crystal & system & functional & remark & shortest Mo–Mo bond length [Å] & maximum Mo–Mo bond length [Å] & Mo–Si bond length to the adsorbate [Å] \\
\hline
bare Mo(110) slab & surface Mo atom (bonded to 10 Mo, and to Si of the adsorbate; level with the adsorbate-free surface's top heavy atom; one of 2 alike) beside reacted SiCl4 (split into ClSi (on Mo) and 3 × Cl (on Mo)), surface coverage 0.89 nm⁻² & r2SCAN+rVV10 & other products may be lower & 2.63 & 3.22 & 2.45 \\